Simulation summary

According to r²SCAN, MnZn6Al (P4/mmm) has a Mn 3d orbital occupancy per atom of 5.8, an occupied Mn 3d band centre relative to E_F of -3.06 eV, a Zn 3d orbital occupancy per atom of 10, an occupied Zn 3d band centre relative to E_F of -7.87 eV, an Al 3p orbital occupancy per atom of 3.4 and an occupied Al 3p band centre relative to E_F of -4.40 eV.
At the r2SCAN+rVV10 level, monoclinic Ho1 K3 Pr2 S6 (C2/m) shows a K 3p orbital occupancy per atom of 6.0, a potassium 3p band centre (filled states only, valence band top at zero) of -12.61 eV, a Pr 5d orbital occupancy per atom of 1.8, a Ho 5d orbital occupancy per atom of 1.8, a S 3p orbital occupancy per atom of 4.9 and a sulfur 3p band centre (filled states only, valence band top at zero) of -1.29 eV.
At the r²SCAN level, hexagonal Al1 Be1 La3 S7 (P6₃) shows a La 5d orbital occupancy per atom of 1.7, a La 4f orbital occupancy per atom of 0.2, a lanthanum 4f band centre (filled states only, valence band top at zero) of -1.37 eV, an Al 3p orbital occupancy per atom of 1.7, a S 3p orbital occupancy per atom of 4.7 and a sulfur 3p band centre (filled states only, valence band top at zero) of -2.03 eV.
At the r²SCAN level, monoclinic C3 Si3 Ti4 W2 (C2/c) shows a C 2p orbital occupancy per atom of 3.3 and an occupied C 2p band centre relative to E_F of -4.68 eV.
According to r²SCAN, monoclinic Au1 Cu5 (Cm) has a Cu 3d orbital occupancy per atom of 9.8, an occupied Cu 3d band centre relative to E_F of -2.81 eV, an Au 5d orbital occupancy per atom of 9.7 and an occupied Au 5d band centre relative to E_F of -5.23 eV.
At the r2SCAN+rVV10 level, cubic Au3 Nd3 Sb4 (I4̄3d) shows a Nd 5d orbital occupancy per atom of 2.2, a neodymium 5d band centre (filled states only, valence band top at zero) of -2.51 eV, an Au 5d orbital occupancy per atom of 9.6, a gold 5d band centre (filled states only, valence band top at zero) of -5.06 eV, a Sb 5s orbital occupancy per atom of 1.6 and an antimony 5s band centre (filled states only, valence band top at zero) of -9.13 eV.
At the r²SCAN level, Mo5SiP2 (Immm) shows a Mo 4d orbital occupancy per atom of 5.4, an occupied Mo 4d band centre relative to E_F of -2.94 eV, a Si 3p orbital occupancy per atom of 2.7, an occupied Si 3p band centre relative to E_F of -3.80 eV, a P 3p orbital occupancy per atom of 3.3 and an occupied P 3p band centre relative to E_F of -5.18 eV.
At the r2SCAN+rVV10 level, monoclinic F2 I1 Tl3 (P2₁/m) shows a Tl 6s orbital occupancy per atom of 1.8, a thallium 6s band centre (filled states only, valence band top at zero) of -3.44 eV, a Tl 6p orbital occupancy per atom of 0.8, a thallium 6p band centre (filled states only, valence band top at zero) of -3.24 eV, an I 5p orbital occupancy per atom of 5.2 and an iodine 5p band centre (filled states only, valence band top at zero) of -1.18 eV.
At the r²SCAN level, tetragonal As1 Hf1 Pt5 (P4/mmm) shows a Hf 5d orbital occupancy per atom of 2.8, an occupied Hf 5d band centre relative to E_F of -4.47 eV, a Pt 5d orbital occupancy per atom of 8.9, an occupied Pt 5d band centre relative to E_F of -4.13 eV, an As 4s orbital occupancy per atom of 1.7 and an occupied As 4s band centre relative to E_F of -12.78 eV.
At the r²SCAN level, LaIrGeP (P4/nmm) shows a La 5d orbital occupancy per atom of 2.0, a La 4f orbital occupancy per atom of 0.2, an occupied La 4f band centre relative to E_F of -1.86 eV, an Ir 5d orbital occupancy per atom of 8.1, an occupied Ir 5d band centre relative to E_F of -3.20 eV and a Ge 4s orbital occupancy per atom of 1.3.
According to r2SCAN+U, trigonal F9 Li2 Pu1 Rb3 (P3̄m1) has a Rb 4p orbital occupancy per atom of 5.9, a rubidium 4p band centre (filled states only, valence band top at zero) of -8.04 eV, a Pu 6d orbital occupancy per atom of 1.2, a plutonium 6d band centre (filled states only, valence band top at zero) of -3.80 eV, a Pu 5f orbital occupancy per atom of 4.7 and a plutonium 5f band centre (filled states only, valence band top at zero) of -1.17 eV.
According to r²SCAN, orthorhombic B2 Mo1 Ni1 W1 (Imm2) has a W 5d orbital occupancy per atom of 4.9, an occupied W 5d band centre relative to E_F of -3.84 eV, a Mo 4d orbital occupancy per atom of 5.2, an occupied Mo 4d band centre relative to E_F of -3.65 eV, a Ni 3d orbital occupancy per atom of 8.7 and an occupied Ni 3d band centre relative to E_F of -2.98 eV.
At the r2SCAN+U level, monoclinic Ca1 Cu1 O5 Te1 (C2/c) shows an O 2p orbital occupancy per atom of 5.1 and an oxygen 2p band centre (filled states only, valence band top at zero) of -2.58 eV.
At the r²SCAN level, rhombohedral Ba1 Mg2 Sn2 Zn2 (R3̄m) shows a Sn 5p orbital occupancy per atom of 4.1 and an occupied Sn 5p band centre relative to E_F of -2.47 eV.
At the r²SCAN level, hexagonal Al1 Ge5 Mn6 Sc1 (P6̄m2) shows a Ge 4s orbital occupancy per atom of 1.5, an occupied Ge 4s band centre relative to E_F of -8.90 eV, a Ge 4p orbital occupancy per atom of 3.1 and an occupied Ge 4p band centre relative to E_F of -3.49 eV.
According to r²SCAN, tetragonal Mo1 Nb2 Ru1 (P4/mmm) has a Nb 4d orbital occupancy per atom of 4.0, an occupied Nb 4d band centre relative to E_F of -2.89 eV, a Mo 4d orbital occupancy per atom of 5.3, an occupied Mo 4d band centre relative to E_F of -2.42 eV, a Ru 4d orbital occupancy per atom of 7.2 and an occupied Ru 4d band centre relative to E_F of -3.23 eV.